Calculated properties

* non-crystalline In–Ga–Zn oxide with [In]:[Ga]:[Zn] = 1:1:2, O atom (bonded to 3 In and 1 Zn; 2.95 Å from the defect) at an O vacancy holding one H (charge +1; as H on metal; the missing O was bonded to 1 Ga and 2 Zn; nearest metals Zn at 1.7 Å, Zn at 1.8 Å, Ga at 2.6 Å, Zn at 3.1 Å and Ga at 3.2 Å): LAK on r2SCAN geometries (remark: such values missed their lab check; a learned potential made the glass) quadrupole coupling C_Q of ¹⁷O 3.11 MHz
* amorphous In-Zn oxide (In:Zn = 2:1), O atom (bonded to 3 In; 2.57 Å from the defect) at interstitial H (charge -1; as H on metal; nearest metals Zn at 1.6 Å, Zn at 1.7 Å, In at 3.0 Å, Zn at 3.3 Å and In at 3.4 Å): HSE06 on r2SCAN geometries (remark: such values missed their lab check; a learned potential made the glass; usually not the lowest form at this charge) quadrupole coupling C_Q of ¹⁷O 4.33 MHz
* non-crystalline In–Ga–Zn oxide with [In]:[Ga]:[Zn] = 2:1:1, O atom (bonded to 2 In and 1 Ga; 2.39 Å from the defect) at interstitial H (charge +1; as a hydroxyl; nearest metals In at 2.6 Å, In at 2.7 Å, In at 2.7 Å, Zn at 2.8 Å and Ga at 3.2 Å): DFT (r2SCAN) (remark: such values missed their lab check; a learned potential made the glass) quadrupole coupling C_Q of ¹⁷O 4.30 MHz, field-gradient asymmetry η 0.20
* low-density a-InGaZnO4 model with ρ = 5.53 g·cm⁻³, O atom (bonded to 1 Ga and 3 Zn; to 1 Ga and 2 Zn without the defect; 3.55 Å from the defect) at an O vacancy holding one H (charge +1; as H on metal; the missing O was bonded to 1 Ga and 2 Zn; nearest metals Ga at 1.7 Å, Zn at 1.8 Å, Zn at 2.4 Å, Zn at 3.3 Å and Zn at 3.4 Å): HSE06 on r2SCAN geometries (remark: such values missed their lab check; a learned potential made the glass) quadrupole coupling C_Q of ¹⁷O 4.40 MHz
* amorphous In-Ga-O with In:Ga = 1:1, O atom (bonded to 1 In and 2 Ga; 3.79 Å from the defect) at interstitial H (charge +1; as a hydroxyl; nearest metals Ga at 2.4 Å, In at 2.7 Å, In at 2.8 Å, Ga at 3.1 Å and Ga at 3.3 Å): HSE06 on r2SCAN geometries (remark: such values missed their lab check; a learned potential made the glass) quadrupole coupling C_Q of ¹⁷O 4.44 MHz
* non-crystalline In–Ga–Zn oxide with [In]:[Ga]:[Zn] = 3:1:1, O atom (bonded to 4 In; 2.85 Å from the defect) at an O vacancy (charge 0; the missing O was bonded to 3 In; nearest metals In at 1.7 Å, In at 1.8 Å, In at 2.2 Å, In at 3.2 Å and Ga at 3.6 Å): LAK on r2SCAN geometries (remark: such values missed their lab check; a learned potential made the glass) quadrupole coupling C_Q of ¹⁷O 1.82 MHz
* non-crystalline In–Ga–Zn oxide with [In]:[Ga]:[Zn] = 2:2:1, O atom (bonded to 3 In and 1 Ga; 2.24 Å from the defect) at interstitial H (charge +1; as a hydroxyl; nearest metals Ga at 2.4 Å, Zn at 2.6 Å, In at 2.7 Å, Ga at 2.8 Å and In at 2.9 Å): HSE06 on r2SCAN geometries (remark: such values missed their lab check; a learned potential made the glass) quadrupole coupling C_Q of ¹⁷O -2.93 MHz
* amorphous In-Ga-Zn oxide (In:Ga:Zn = 5:1:3), O atom (bonded to 3 In and 1 Zn; 2.79 Å from the defect) at an O vacancy (charge 0; the missing O was bonded to 3 In and 1 Zn; nearest metals Zn at 1.6 Å, In at 2.0 Å, In at 2.2 Å, In at 2.4 Å and In at 3.6 Å): DFT (r2SCAN) (remark: such values missed their lab check; a learned potential made the glass; it may ionize in a larger cell) quadrupole coupling C_Q of ¹⁷O -1.80 MHz, field-gradient asymmetry η 0.87
* amorphous In-Ga-O with In:Ga = 3:1, O atom (bonded to 2 In and 2 Ga; 2.63 Å from the defect) at interstitial H (charge -1; as H on metal; nearest metals In at 1.8 Å, In at 1.9 Å, Ga at 2.8 Å, Ga at 3.2 Å and In at 3.5 Å): DFT (r2SCAN) (remark: such values missed their lab check; a learned potential made the glass; usually not the lowest form at this charge) quadrupole coupling C_Q of ¹⁷O 2.94 MHz, field-gradient asymmetry η 0.38
* amorphous In-Ga-Zn oxide (In:Ga:Zn = 3:2:1), O atom (bonded to 1 In and 2 Ga; to 2 Ga without the defect; 3.91 Å from the defect) at an O vacancy (charge +2; the missing O was bonded to 4 In; nearest metals In at 2.4 Å, In at 2.6 Å, In at 2.6 Å, In at 2.7 Å and Ga at 3.8 Å): DFT (r2SCAN) (remark: such values missed their lab check; a learned potential made the glass) quadrupole coupling C_Q of ¹⁷O 4.01 MHz, field-gradient asymmetry η 0.86
* amorphous In-Ga-Zn oxide (In:Ga:Zn = 1:3:2), O atom (bonded to 1 In, 2 Ga and 1 Zn; 2.23 Å from the defect) at an O vacancy holding one H (charge -1; as H on metal; the missing O was bonded to 3 Ga and 1 Zn; nearest metals Ga at 2.0 Å, Ga at 2.2 Å, Ga at 2.4 Å, Zn at 2.4 Å and Ga at 3.0 Å): DFT (r2SCAN) (remark: such values missed their lab check; a learned potential made the glass; it may ionize in a larger cell; metals trap two of the electrons, and in HSE06 such forms are almost never as stable as charge +1; includes a lasting rearrangement of the glass) quadrupole coupling C_Q of ¹⁷O -2.83 MHz, field-gradient asymmetry η 0.62
* non-crystalline In–Ga–Zn oxide with [In]:[Ga]:[Zn] = 10:1:1, O atom (bonded to 3 In at 2.09 to 2.21 Å), defect-free, quenched sample 1: LAK on r2SCAN geometries (remark: such values missed their lab check; a learned potential made the glass) quadrupole coupling C_Q of ¹⁷O 3.93 MHz